Relaxed structures from a DFT study of a Si vacancy near the interface of Si4O5N2 on Si(001)

They can include metastable forms and reference structures, such as a clean host or a free molecule. Learned potentials proposed many of the starting structures, and made any amorphous part.

A periodic cell (H6N22O54Si153), relaxed in r2SCAN:
235
Lattice="11.5491 0 0 0 11.5491 0 -0.5436 -0.5228 28.8671" pbc="T T T"
O 10.935 7.279 0.128
O 3.299 11.321 0.326
O 0.396 11.351 0.311
Si 9.323 3.828 0.533
Si 10.301 11.414 0.512
O 5.155 6.029 0.598
Si 4.942 11.249 0.628
Si 2.206 3.567 0.67
Si 4.571 7.537 0.658
Si 5.195 3.285 0.826
Si 9.494 7.435 0.981
Si 2.269 7.593 1.02
Si 1.845 11.355 1.132
Si 9.556 1.788 1.815
O 5.537 8.074 1.856
Si 5.471 5.237 2.042
Si 1.791 5.532 2.035
Si 9.548 9.567 1.96
Si 5.47 1.459 2.143
Si 1.832 1.831 2.247
Si 9.396 5.503 2.205
Si 5.52 9.666 2.301
Si 1.805 9.426 2.391
Si 7.569 1.724 3.273
Si 11.338 1.861 3.427
Si 7.399 5.6 3.407
Si 11.394 5.557 3.442
Si 7.607 9.65 3.398
Si 3.643 5.562 3.517
Si 11.321 9.459 3.53
Si 3.683 1.725 3.65
Si 3.671 9.57 3.756
Si 7.471 3.655 4.747
Si 7.477 7.605 4.71
Si 7.557 -0.065 4.833
Si 11.325 7.499 4.828
Si 11.326 11.453 4.811
Si 3.667 3.691 4.933
Si 11.346 3.704 4.883
Si 3.669 7.514 4.888
Si 3.609 11.45 5.074
Si 9.434 -0.097 6.232
Si 5.61 3.682 6.233
Si 9.375 3.706 6.194
Si 1.701 7.538 6.205
Si 9.373 7.535 6.156
Si 5.611 7.555 6.194
Si 5.625 11.43 6.243
Si 1.631 -0.105 6.283
Si 1.711 3.689 6.261
Si 9.39 9.476 7.542
Si 1.672 1.792 7.648
Si 5.574 1.777 7.615
Si 9.39 1.807 7.621
Si 1.696 5.637 7.604
Si 5.599 5.635 7.575
Si 9.367 5.64 7.573
Si 1.657 9.477 7.56
Si 5.569 9.478 7.567
Si 3.646 5.649 8.945
Si 3.598 9.496 8.892
Si 7.473 9.476 8.943
Si 11.303 9.488 8.934
Si 3.629 1.77 8.957
Si 7.454 1.78 9
Si 11.308 1.798 9.002
Si 7.472 5.646 8.984
Si 11.303 5.648 8.957
Si 3.595 -0.166 10.304
Si 7.435 -0.172 10.343
Si 11.302 -0.155 10.341
Si 3.623 3.701 10.301
Si 7.43 3.72 10.338
Si 11.307 3.723 10.339
Si 3.589 7.607 10.294
Si 7.441 7.581 10.344
Si 11.309 7.597 10.318
Si 1.699 -0.177 11.709
Si 5.479 -0.192 11.707
Si 9.363 -0.163 11.693
Si 1.71 3.7 11.679
Si 9.358 3.684 11.659
Si 5.5 3.76 11.718
Si 1.681 7.574 11.708
Si 9.386 7.611 11.671
Si 5.478 7.658 11.694
Si 9.382 5.638 12.919
Si 5.528 1.762 12.996
Si 9.342 1.763 13.042
Si 1.66 5.613 13.043
Si 5.339 5.756 13.034
Si 1.686 1.766 13.051
Si 1.71 9.48 13.139
Si 9.356 9.504 13.106
Si 5.486 9.507 13.217
Si 7.393 5.836 14.102
Si 11.248 5.541 14.331
Si 11.277 1.683 14.386
Si 3.648 1.834 14.383
Si 7.405 1.75 14.411
Si -0.256 9.339 14.429
Si 3.437 5.842 14.593
Si 7.466 9.618 14.556
Si 3.558 9.44 14.683
Si 7.211 3.896 15.307
Si 3.609 3.78 15.741
Si 0.014 7.383 15.699
Si 7.417 7.574 15.69
Si -0.247 -0.255 15.776
Si 3.741 -0.032 15.815
Si 11.124 3.582 15.758
Si 7.589 -0.006 16.072
Si 3.315 7.674 16.39
Si 8.966 3.874 16.739
Si 9.502 7.112 16.746
H 1.603 1.754 16.926
Si 1.638 3.425 16.937
Si 5.547 4.509 16.878
Si 1.722 0.138 16.952
Si 5.579 6.894 17.08
Si 5.577 -0.02 17.347
N 9.21 5.443 17.368
Si 9.666 -0.05 17.483
O 2.283 8.035 17.732
O 8.264 2.775 17.799
O 5.38 10.133 18.253
O 6.005 3.985 18.401
N 9.788 7.606 18.417
O 10.229 1.106 18.542
N 5.644 1.37 18.46
O 1.944 3.619 18.52
O 9.504 10.21 18.456
Si 6.876 2.633 18.643
O 6.25 7.005 18.584
Si 9.638 5.976 18.905
Si 1.88 -0.061 19.292
Si 2.023 8.342 19.345
O 11.025 5.291 19.397
Si 9.432 8.908 19.418
N 3.574 -0.1 19.629
Si 4.499 9.967 19.638
Si 4.548 1.33 19.823
O 3.561 8.66 19.796
N 1.223 9.909 19.791
N 1.063 1.448 19.921
Si 7.136 7.107 19.934
Si 10.884 1.257 20.038
Si 1.922 3.001 20.039
N 7.846 8.697 20.042
O 7.396 2.367 20.144
N 8.453 5.934 20.115
O 1.346 7.045 20.166
N 3.483 2.527 20.596
Si 0.44 5.697 20.637
O 10.459 8.95 20.728
O 7.646 -0.238 20.851
O 10.713 -0.109 20.867
O 10.166 2.408 20.924
O 1.337 4.311 20.894
O 5.509 9.819 20.882
H 6.167 6.918 21.012
Si 7.113 9.8 21.109
Si 0.035 10.088 21.061
Si 7.066 1.228 21.271
N 5.382 1.173 21.368
Si 9.065 5.683 21.693
N 10.82 5.936 21.939
H 2.915 0.528 22.103
Si 3.893 1.616 22.102
O 8.722 4.187 22.193
Si 9.285 2.684 22.28
O 7.987 1.722 22.504
O 0.754 10.282 22.528
O 8.163 6.723 22.55
O 7.412 9.307 22.636
Si 7.29 7.84 23.319
O 5.697 7.465 23.359
O 10.201 2.474 23.579
H 1.395 4.875 23.64
O 3.963 2.053 23.67
Si 11.003 6.192 23.651
O 10.804 7.774 24.005
Si 1.074 10.838 24.059
H 7.103 4.373 24.308
N 0.887 5.482 24.269
O 3.267 8.078 24.32
O 2.552 -0.082 24.361
O 0.054 0.482 24.445
O 9.697 5.556 24.413
Si 4.753 7.515 24.675
Si 3.605 1.027 24.93
Si 10.555 1.624 24.902
N 7.872 7.748 24.924
N 7.149 4.939 25.144
N 0.912 9.461 25.065
O 4.646 6.018 25.336
Si 8.425 6.078 25.287
Si 10.932 8.746 25.305
O 4.945 0.264 25.424
O 9.819 9.903 25.444
Si 2.226 8.481 25.521
O 9.277 0.903 25.594
N 5.405 8.613 25.828
Si 1.368 5.535 25.931
O -0.411 2.693 25.958
Si 7.088 8.827 26.039
N 7.3 10.552 26.031
Si 5.767 5.132 26.143
O 3.051 1.927 26.154
O 1.85 7.056 26.205
Si 8.932 11.01 26.246
O 2.495 4.451 26.354
O 2.975 9.367 26.637
Si 5.955 -0.086 26.665
O 10.924 7.875 26.664
N 5.114 3.667 26.783
N 8.895 6.136 26.917
Si 3.417 3.283 27.008
N 0.017 5.219 26.963
Si 4.467 9.096 27.172
O 6.509 1.295 27.313
Si -0.367 3.572 27.312
O 6.316 6.024 27.396
Si 10.484 6.486 27.392
O 7.486 8.368 27.552
O 9.238 11.015 27.842
Si 6.085 2.751 27.93
Si 7.654 6.776 27.928
N 5.106 10.536 27.886
O 0.721 2.829 28.232
O 9.867 3.53 28.223
O 4.386 7.886 28.225
O 7.424 3.46 28.493
H 1.211 7.31 28.528
N 3.193 3.004 28.728

A periodic cell (H6N22O54Si153, charge -1, net moment 1 μB), relaxed in r2SCAN:
235
Lattice="11.5491 0 0 0 11.5491 0 -0.5436 -0.5228 28.8671" pbc="T T T"
O 10.929 7.285 0.131
O 3.298 11.33 0.321
O 0.397 11.362 0.308
Si 9.317 3.831 0.536
Si 10.301 11.417 0.51
O 5.141 6.035 0.595
Si 4.941 11.253 0.625
Si 2.203 3.571 0.667
Si 4.566 7.547 0.657
Si 5.191 3.287 0.827
Si 9.49 7.445 0.986
Si 2.267 7.609 1.02
Si 1.846 11.366 1.131
Si 9.558 1.794 1.814
O 5.539 8.084 1.849
Si 5.466 5.244 2.039
Si 1.794 5.544 2.028
Si 9.551 9.577 1.964
Si 5.472 1.463 2.143
Si 1.835 1.841 2.247
Si 9.394 5.512 2.204
Si 5.522 9.675 2.299
Si 1.809 9.441 2.394
Si 7.571 1.737 3.272
Si 11.342 1.875 3.424
Si 7.396 5.615 3.401
Si 11.399 5.574 3.433
Si 7.608 9.665 3.399
Si 3.644 5.578 3.516
Si 11.326 9.475 3.533
Si 3.687 1.74 3.651
Si 3.676 9.588 3.76
Si 7.475 3.673 4.741
Si 7.482 7.619 4.709
Si 11.335 -0.077 4.811
Si 7.562 -0.048 4.834
Si 11.334 7.514 4.824
Si 3.673 3.708 4.932
Si 11.355 3.724 4.871
Si 3.678 7.531 4.891
Si 3.617 -0.08 5.079
Si 5.635 -0.092 6.25
Si 9.443 -0.072 6.228
Si 5.618 3.706 6.23
Si 9.386 3.734 6.175
Si 1.709 7.557 6.205
Si 5.621 7.579 6.199
Si 9.383 7.553 6.151
Si 1.638 -0.082 6.287
Si 1.715 3.71 6.257
Si 9.407 9.497 7.532
Si 5.585 1.81 7.619
Si 9.404 1.844 7.602
Si 1.707 5.656 7.603
Si 5.613 5.657 7.577
Si 9.381 5.658 7.567
Si 1.672 9.498 7.559
Si 5.587 9.507 7.574
Si 1.676 1.821 7.65
Si 3.657 5.673 8.944
Si 3.612 9.525 8.894
Si 7.503 9.515 8.94
Si 11.315 9.511 8.93
Si 3.635 1.803 8.956
Si 7.482 1.83 8.987
Si 11.306 1.831 8.999
Si 7.492 5.672 8.982
Si 11.314 5.668 8.957
Si 3.609 -0.128 10.298
Si 7.481 -0.113 10.321
Si 11.313 -0.126 10.328
Si 3.63 3.731 10.309
Si 3.612 7.63 10.291
Si 7.468 7.613 10.33
Si 11.333 7.618 10.314
Si 7.443 3.756 10.35
Si 11.316 3.751 10.353
Si 1.697 -0.145 11.689
Si 5.53 -0.14 11.653
Si 9.393 -0.108 11.707
Si 1.719 3.721 11.698
Si 9.37 3.724 11.684
Si 5.507 3.791 11.729
Si 1.702 7.613 11.704
Si 5.515 7.709 11.674
Si 9.409 7.652 11.664
Si 9.386 5.698 12.938
Si 5.539 1.779 12.988
Si 1.698 5.652 13.046
Si 5.364 5.807 13.019
Si 1.71 1.777 13.065
Si 9.413 1.814 13.087
Si 1.8 9.523 13.115
Si 9.351 9.535 13.107
Si 5.47 9.586 13.149
Si 7.393 5.858 14.135
Si -0.268 5.529 14.323
Si 3.669 1.735 14.395
Si 7.436 1.737 14.383
Si -0.21 9.506 14.368
Si -0.202 1.791 14.477
Si 7.429 9.622 14.538
Si 3.498 5.778 14.571
Si 3.636 9.29 14.622
Si 7.316 3.872 15.282
Si 11.165 7.496 15.511
Si 3.742 -0.181 15.746
Si 3.666 3.688 15.667
Si 7.2 7.594 15.735
Si -0.208 -0.183 15.808
Si -0.217 3.712 15.891
Si 7.591 -0.016 16.054
Si 9.058 3.864 16.738
Si 5.601 4.396 16.802
Si 9.263 7.126 16.784
Si 1.778 0.199 16.945
Si 2.947 6.671 16.917
H 1.758 1.695 16.986
Si 1.925 4.332 17.061
Si 5.429 6.722 17.16
Si 5.558 -0.07 17.295
N 9.16 5.449 17.387
Si 9.661 -0.054 17.475
O 8.303 2.749 17.767
O 1.991 7.754 17.836
O 5.388 10.086 18.223
N 5.657 1.303 18.438
O 6.02 3.898 18.352
N 9.768 7.607 18.408
O 2.069 3.63 18.544
O 9.466 10.204 18.452
O 10.217 1.087 18.551
Si 6.906 2.562 18.598
O 6.217 6.864 18.613
Si 9.656 5.975 18.908
Si 1.872 -0.103 19.251
O 11.051 5.308 19.397
Si 1.933 8.28 19.404
Si 9.394 8.905 19.414
N 3.57 -0.145 19.619
Si 4.472 9.919 19.576
O 3.513 8.616 19.661
Si 4.554 1.279 19.797
N 1.195 9.87 19.819
N 1.071 1.427 19.912
Si 7.122 7.037 19.935
Si 10.9 1.253 20.028
Si 1.947 2.973 20.014
N 7.805 8.64 20.017
O 7.426 2.292 20.103
N 8.472 5.905 20.125
O 1.329 7.02 20.336
N 3.497 2.476 20.596
Si 0.434 5.643 20.687
O 10.408 8.954 20.736
O 7.62 -0.315 20.824
O 5.456 9.732 20.847
O 10.699 -0.103 20.877
O 10.183 2.412 20.918
O 1.317 4.252 20.916
H 6.179 6.854 21.037
Si 7.058 9.737 21.078
Si 0.001 10.083 21.065
Si 7.074 1.166 21.234
N 5.395 1.122 21.349
Si 9.047 5.632 21.705
N 10.793 5.87 21.969
H 2.946 0.46 22.104
Si 3.905 1.565 22.08
O 8.68 4.139 22.203
Si 9.28 2.646 22.261
O 8.006 1.65 22.467
O 0.712 10.27 22.543
O 8.148 6.67 22.575
O 7.368 9.256 22.612
Si 7.268 7.8 23.312
O 5.676 7.418 23.368
O 3.963 2.022 23.65
O 10.185 2.454 23.576
H 1.363 4.824 23.662
Si 10.985 6.158 23.666
O 10.793 7.745 24.011
Si 1.058 10.828 24.061
H 7.092 4.363 24.322
N 0.88 5.463 24.28
O 3.253 8.066 24.325
O 2.539 -0.098 24.367
O 9.687 5.529 24.442
O 0.049 0.477 24.468
Si 4.737 7.5 24.682
Si 3.598 1.015 24.914
Si 10.543 1.618 24.903
N 7.856 7.734 24.921
N 0.898 9.448 25.068
N 7.134 4.933 25.156
Si 8.412 6.068 25.297
Si 10.921 8.73 25.3
O 4.937 0.254 25.421
O 4.627 6.011 25.361
O 9.807 9.889 25.437
Si 2.213 8.474 25.524
O 9.269 0.895 25.6
N 5.394 8.61 25.822
Si 1.36 5.527 25.939
O -0.428 2.694 25.957
Si 7.077 8.82 26.031
N 7.292 10.545 26.026
O 3.049 1.923 26.14
Si 5.756 5.127 26.157
O 1.84 7.049 26.211
Si 8.926 10.998 26.244
O 2.487 4.443 26.362
O 2.965 9.363 26.636
Si 5.949 -0.091 26.659
O 10.912 7.869 26.666
N 5.108 3.66 26.787
N 8.883 6.134 26.927
Si 3.412 3.272 27.005
N 0.01 5.216 26.973
Si 4.459 9.096 27.167
O 6.503 1.29 27.309
Si -0.376 3.569 27.314
O 6.309 6.019 27.408
Si 10.475 6.482 27.396
O 7.473 8.367 27.547
O 9.235 11 27.839
Si 6.08 2.744 27.933
Si 7.645 6.779 27.935
N 5.1 10.534 27.881
O 0.715 2.825 28.231
O 9.86 3.528 28.225
O 4.382 7.886 28.219
O 7.42 3.454 28.491
H 1.207 7.333 28.53
N 3.19 2.995 28.724

A periodic cell (H6N22O54Si153, charge -1, net moment 1 μB), relaxed in r2SCAN:
235
Lattice="11.5491 0 0 0 11.5491 0 -0.5436 -0.5228 28.8671" pbc="T T T"
O 10.913 7.295 0.151
O 3.305 11.324 0.323
O 0.399 11.357 0.307
Si 10.303 11.418 0.513
Si 9.309 3.841 0.575
O 5.145 6.031 0.593
Si 4.95 11.25 0.623
Si 2.2 3.559 0.65
Si 4.576 7.545 0.653
Si 5.201 3.285 0.828
Si 9.471 7.455 0.998
Si 2.276 7.604 1.026
Si 1.85 11.358 1.13
Si 9.566 1.792 1.829
O 5.565 8.084 1.831
Si 5.469 5.243 2.041
Si 1.795 5.534 2.023
Si 9.555 9.583 1.979
Si 5.487 1.46 2.139
Si 1.84 1.835 2.243
Si 9.379 5.525 2.23
Si 5.537 9.671 2.295
Si 1.819 9.436 2.398
Si 7.581 1.731 3.282
Si 11.357 1.867 3.437
Si 7.388 5.617 3.422
Si 11.403 5.573 3.439
Si 7.615 9.666 3.413
Si 3.648 5.572 3.514
Si 11.34 9.47 3.543
Si 3.701 1.736 3.642
Si 3.693 9.579 3.755
Si 7.488 3.668 4.75
Si 7.491 7.619 4.724
Si 11.362 -0.087 4.829
Si 11.354 7.51 4.839
Si 7.58 -0.049 4.851
Si 3.696 3.702 4.928
Si 11.375 3.721 4.879
Si 3.695 7.525 4.892
Si 3.646 -0.086 5.07
Si 9.468 -0.082 6.243
Si 5.635 3.698 6.238
Si 9.403 3.728 6.181
Si 9.398 7.547 6.161
Si 1.736 7.553 6.218
Si 5.633 7.571 6.211
Si 1.683 -0.091 6.292
Si 5.651 -0.101 6.262
Si 1.746 3.709 6.258
Si 1.734 1.816 7.646
Si 5.61 1.803 7.628
Si 9.441 1.841 7.61
Si 1.747 5.649 7.614
Si 5.632 5.647 7.59
Si 9.408 5.65 7.574
Si 1.72 9.495 7.576
Si 5.607 9.494 7.588
Si 9.43 9.486 7.551
Si 3.656 9.496 8.937
Si 11.356 9.504 8.927
Si 3.678 1.818 8.986
Si 7.513 1.81 8.987
Si 11.367 1.847 8.98
Si 3.691 5.66 8.975
Si 7.518 5.654 8.986
Si 11.349 5.662 8.953
Si 7.518 9.493 8.961
Si 3.647 -0.132 10.304
Si 7.495 -0.126 10.337
Si 11.324 -0.11 10.291
Si 7.485 3.73 10.344
Si -0.124 7.608 10.303
Si 3.667 3.737 10.369
Si -0.132 3.751 10.352
Si 3.646 7.598 10.351
Si 7.499 7.583 10.352
Si 1.702 -0.133 11.634
Si 9.444 3.674 11.618
Si 9.489 7.647 11.616
Si 5.551 -0.115 11.694
Si 9.419 -0.092 11.7
Si 5.562 7.631 11.743
Si 1.777 3.791 11.793
Si 5.581 3.77 11.76
Si 1.752 7.477 11.779
Si 9.635 5.648 12.797
Si 1.71 1.759 13.025
Si 1.749 9.513 13.008
Si 5.535 1.801 13.062
Si 9.393 1.826 13.101
Si 5.648 5.723 13.127
Si 9.425 9.537 13.061
Si 5.582 9.564 13.129
Si 1.992 5.608 13.421
Si 7.742 5.875 14.033
Si -0.174 5.418 14.287
Si -0.201 1.708 14.434
Si 3.611 1.853 14.421
Si -0.18 9.433 14.374
Si 7.424 1.863 14.467
Si 3.623 9.501 14.456
Si 7.535 9.682 14.513
Si 3.151 4.061 15.201
Si 3.103 7.301 15.171
Si 7.438 4.05 15.367
Si 4.762 5.737 15.396
Si -0.273 7.378 15.493
Si 7.51 7.611 15.578
Si -0.22 -0.241 15.797
Si 3.696 -0.078 15.803
Si -0.246 3.58 15.857
Si 7.6 0.042 16.052
Si 9.157 3.832 16.754
Si 9.409 7.09 16.781
Si 1.519 6.866 16.858
Si 1.712 0.185 17.005
H 1.676 1.682 17.036
Si 1.671 4.385 17.029
Si 6.251 5.199 17.182
Si 5.555 -0.017 17.28
N 9.383 5.414 17.4
Si 9.649 -0.043 17.463
O 8.293 2.766 17.761
O 6.695 6.463 18.192
O 1.395 7.855 18.176
O 5.37 10.142 18.2
O 6.044 4.014 18.338
N 5.611 1.385 18.388
N 9.823 7.617 18.411
O 9.427 10.222 18.443
O 10.23 1.104 18.524
O 2.072 3.712 18.501
Si 6.873 2.627 18.559
Si 9.81 5.983 18.923
Si 1.831 -0.057 19.329
O -0.317 5.42 19.438
Si 9.357 8.91 19.384
O 3.404 8.669 19.524
Si 4.413 9.938 19.515
N 3.545 -0.108 19.594
Si 1.8 8.375 19.64
Si 7.22 6.872 19.699
Si 4.536 1.313 19.762
N 1.055 1.502 19.919
N 7.739 8.545 19.886
Si 10.88 1.33 20.008
Si 1.962 3.043 19.985
N 1.16 9.982 20.031
O 7.393 2.275 20.055
N 8.598 5.842 20.103
N 3.504 2.512 20.561
H 6.104 6.656 20.63
O 1.368 7.114 20.66
O 7.54 11.16 20.715
Si 0.498 5.692 20.812
O 10.304 9.048 20.755
O 5.383 9.651 20.781
O 10.615 0.013 20.903
O 10.166 2.513 20.87
O 1.388 4.294 20.956
Si 6.991 9.647 20.969
Si 7.059 1.112 21.158
Si -0.128 10.19 21.158
N 5.379 1.11 21.309
Si 9.051 5.591 21.719
Si 3.9 1.581 22.049
N 10.786 5.836 22.024
H 2.908 0.504 22.071
Si 9.259 2.626 22.232
O 8.634 4.113 22.235
O 8.028 1.568 22.377
O 8.082 6.627 22.515
O 7.338 9.197 22.505
O 0.518 10.36 22.657
O 5.643 7.406 23.341
Si 7.237 7.772 23.268
O 10.168 2.4 23.544
O 3.975 2.021 23.624
H 1.273 4.717 23.741
Si 10.979 6.147 23.709
O 10.809 7.733 24.06
Si 1.011 10.88 24.141
H 7.081 4.377 24.321
N 0.877 5.452 24.312
O 3.235 8.075 24.323
O 2.521 -0.076 24.351
O 9.658 5.524 24.442
O 0.067 0.543 24.634
Si 4.718 7.499 24.668
Si 3.593 1.029 24.896
Si 10.493 1.656 24.935
N 7.841 7.737 24.878
N 0.889 9.474 25.109
N 7.121 4.94 25.16
Si 8.395 6.078 25.298
Si 10.917 8.745 25.331
O 4.919 0.256 25.416
O 4.614 6.016 25.36
O 9.797 9.903 25.434
Si 2.209 8.494 25.531
O 9.22 0.911 25.61
N 5.387 8.609 25.803
O 10.998 2.788 25.965
Si 1.361 5.544 25.967
Si 7.07 8.823 26
N 7.28 10.548 26.01
O 3.044 1.95 26.112
Si 5.745 5.135 26.159
O 1.825 7.072 26.214
Si 8.908 11.005 26.248
O 2.489 4.465 26.393
Si 5.938 -0.089 26.649
O 2.973 9.377 26.637
O 10.898 7.906 26.708
N 5.108 3.665 26.79
N 8.879 6.155 26.925
Si 3.413 3.278 27.008
N 0.013 5.251 27.006
Si 4.466 9.094 27.161
O 6.493 1.291 27.299
Si -0.391 3.61 27.343
O 6.304 6.027 27.408
Si 10.466 6.507 27.417
O 7.469 8.375 27.517
O 9.225 10.999 27.843
Si 6.087 2.747 27.931
Si 7.637 6.794 27.933
N 5.106 10.53 27.877
O 0.731 2.826 28.19
O 4.381 7.879 28.207
O 9.898 3.595 28.323
O 7.444 3.437 28.475
H 1.209 7.331 28.539
N 3.196 2.98 28.723

A periodic cell (H6N22O54Si153, charge -2), relaxed in r2SCAN:
235
Lattice="11.5491 0 0 0 11.5491 0 -0.5436 -0.5228 28.8671" pbc="T T T"
O 10.919 7.293 0.152
O 0.403 11.347 0.306
O 3.308 11.315 0.324
Si 10.307 11.412 0.517
Si 2.203 3.552 0.649
Si 9.315 3.836 0.574
O 5.146 6.023 0.591
Si 4.953 11.246 0.628
Si 4.578 7.538 0.652
Si 5.203 3.28 0.828
Si 9.478 7.449 1.003
Si 2.279 7.594 1.031
Si 1.853 11.349 1.133
Si 9.571 1.786 1.83
O 5.575 8.077 1.821
Si 5.472 5.236 2.04
Si 1.799 5.522 2.027
Si 9.56 9.576 1.984
Si 5.491 1.456 2.138
Si 1.843 1.827 2.242
Si 9.385 5.516 2.231
Si 5.543 9.662 2.296
Si 1.822 9.427 2.401
Si 7.584 1.722 3.283
Si 11.361 1.855 3.44
Si 7.391 5.605 3.423
Si 11.408 5.56 3.444
Si 7.618 9.655 3.416
Si 3.653 5.559 3.517
Si 11.344 9.458 3.547
Si 3.704 1.726 3.643
Si 3.699 9.564 3.755
Si 7.494 7.606 4.727
Si 7.582 -0.061 4.849
Si 7.491 3.656 4.753
Si 11.357 7.497 4.843
Si 11.366 11.449 4.832
Si 3.7 3.689 4.933
Si 11.378 3.707 4.884
Si 3.698 7.511 4.896
Si 3.652 11.449 5.068
Si 9.467 -0.099 6.242
Si 5.639 3.682 6.244
Si 9.406 3.711 6.186
Si 1.74 7.537 6.222
Si 9.399 7.531 6.164
Si 5.636 7.555 6.216
Si 1.691 -0.108 6.292
Si 1.75 3.692 6.264
Si 5.655 11.433 6.264
Si 1.74 1.795 7.65
Si 5.614 1.784 7.634
Si 9.442 1.819 7.611
Si 1.749 5.632 7.62
Si 5.635 5.631 7.597
Si 9.409 5.634 7.579
Si 1.725 9.48 7.577
Si 5.609 9.479 7.592
Si 9.429 9.47 7.552
Si 3.659 9.477 8.942
Si 11.356 9.485 8.922
Si 3.683 1.798 8.995
Si 7.517 1.789 8.993
Si 11.369 1.817 8.977
Si 3.691 5.642 8.982
Si 7.52 5.637 8.995
Si 11.35 5.644 8.957
Si 7.519 9.473 8.967
Si 3.65 -0.154 10.314
Si 7.498 -0.148 10.345
Si 11.317 -0.138 10.295
Si -0.131 3.721 10.339
Si -0.117 7.595 10.302
Si 3.669 3.718 10.377
Si 7.487 3.709 10.35
Si 3.649 7.581 10.359
Si 7.5 7.564 10.363
Si 1.698 -0.165 11.637
Si 9.454 3.648 11.613
Si 9.499 7.635 11.616
Si 5.555 -0.146 11.706
Si 9.417 -0.127 11.716
Si 1.767 3.765 11.787
Si 5.586 3.755 11.771
Si 1.754 7.447 11.786
Si 5.561 7.6 11.757
Si 9.649 5.627 12.777
Si 1.701 1.731 13.02
Si 1.751 9.485 13.018
Si 5.537 1.777 13.063
Si 9.386 1.804 13.1
Si 5.598 9.532 13.148
Si 9.408 9.507 13.091
Si 5.675 5.699 13.154
Si 1.989 5.558 13.435
Si 7.784 5.9 14.023
Si -0.177 5.407 14.286
Si -0.21 1.697 14.435
Si 3.601 1.824 14.408
Si -0.18 9.404 14.381
Si 7.422 1.859 14.472
Si 3.63 9.464 14.46
Si 7.532 9.571 14.569
Si 3.109 4.028 15.166
Si 3.115 7.258 15.167
Si 7.42 4.072 15.334
Si 4.737 5.661 15.415
Si -0.273 7.356 15.515
Si 7.388 7.49 15.676
Si -0.225 -0.257 15.794
Si 3.7 -0.103 15.798
Si -0.274 3.574 15.855
Si 7.596 0.012 16.039
Si 9.126 3.838 16.736
Si 9.381 7.091 16.749
Si 1.531 6.855 16.845
Si 1.712 0.181 16.991
H 1.682 1.678 17.02
Si 1.651 4.375 17.004
Si 6.279 5.333 17.152
Si 5.559 -0.004 17.278
N 9.35 5.411 17.408
Si 9.637 -0.042 17.457
O 8.291 2.749 17.739
O 1.425 7.851 18.167
O 5.381 10.168 18.224
O 6.082 4.064 18.271
O 6.579 6.511 18.324
N 5.6 1.416 18.374
N 9.797 7.628 18.398
O 10.227 1.106 18.521
Si 6.863 2.671 18.527
O 2.063 3.711 18.484
O 9.421 10.238 18.458
Si 9.783 6.002 18.914
Si 1.83 -0.046 19.314
O -0.34 5.442 19.438
Si 9.351 8.915 19.38
O 3.413 8.688 19.545
Si 4.418 9.961 19.53
N 3.542 -0.089 19.599
Si 1.809 8.383 19.629
Si 4.531 1.338 19.746
Si 7.197 6.906 19.769
N 1.05 1.511 19.913
N 7.741 8.575 19.921
Si 10.876 1.335 20
O 7.373 2.316 20.038
Si 1.952 3.055 19.968
N 1.162 9.99 20.019
N 8.59 5.873 20.122
N 3.494 2.532 20.555
O 7.54 -0.354 20.726
O 1.37 7.126 20.655
Si 0.494 5.708 20.796
H 6.144 6.715 20.778
O 10.312 9.05 20.751
O 5.384 9.685 20.805
O 10.621 0.021 20.908
O 10.161 2.518 20.866
O 1.381 4.309 20.941
Si 6.995 9.682 20.987
Si 7.05 1.152 21.14
Si -0.124 10.193 21.145
N 5.371 1.135 21.299
Si 9.063 5.612 21.722
Si 3.892 1.599 22.035
N 10.797 5.848 22.028
H 2.896 0.525 22.068
Si 9.257 2.641 22.226
O 8.65 4.135 22.248
O 8.011 1.606 22.368
O 7.338 9.226 22.528
O 8.116 6.647 22.55
O 0.525 10.357 22.651
Si 7.251 7.793 23.275
O 5.658 7.413 23.351
O 10.164 2.397 23.54
O 3.975 2.026 23.618
H 1.334 4.783 23.715
Si 10.988 6.154 23.709
O 10.81 7.74 24.061
Si 1.015 10.879 24.131
O 2.523 -0.074 24.349
H 7.089 4.391 24.316
N 0.886 5.462 24.316
O 3.242 8.073 24.327
O 9.679 5.529 24.463
O 0.068 0.541 24.629
Si 4.728 7.502 24.672
Si 3.596 1.033 24.887
Si 10.495 1.655 24.928
N 7.848 7.747 24.891
N 0.895 9.475 25.107
N 7.131 4.946 25.161
Si 8.404 6.087 25.3
Si 10.922 8.749 25.331
O 4.921 0.259 25.416
O 4.622 6.017 25.362
O 9.803 9.907 25.44
Si 2.213 8.496 25.532
O 9.225 0.913 25.613
N 5.391 8.611 25.81
O 11.004 2.785 25.96
Si 1.368 5.548 25.969
Si 7.073 8.826 26.011
N 7.283 10.55 26.017
O 3.049 1.954 26.106
Si 5.754 5.136 26.16
O 1.835 7.075 26.224
Si 8.912 11.008 26.252
O 2.497 4.469 26.396
O 2.976 9.383 26.635
Si 5.938 -0.088 26.65
O 10.905 7.907 26.708
N 5.115 3.666 26.79
N 8.883 6.159 26.929
Si 3.419 3.278 27.006
N 0.017 5.251 27.003
Si 4.466 9.095 27.165
O 6.494 1.292 27.298
Si -0.387 3.608 27.338
O 6.31 6.026 27.412
Si 10.471 6.508 27.418
O 7.468 8.377 27.53
O 9.229 11 27.846
Si 6.09 2.746 27.933
Si 7.642 6.795 27.94
N 5.108 10.53 27.879
O 0.735 2.825 28.186
O 4.375 7.875 28.204
O 9.9 3.59 28.316
O 7.449 3.433 28.475
H 1.215 7.319 28.543
N 3.199 2.975 28.72
